DFT (PBEsol) predicts that a neutral Pd-site vacancy in CaPd2P2 in I4/mmm (25 atoms per supercell) has a near-Fermi-level density of states (DOS, window half-width ≈ 0.4 eV) of 0.373 states/eV per atom.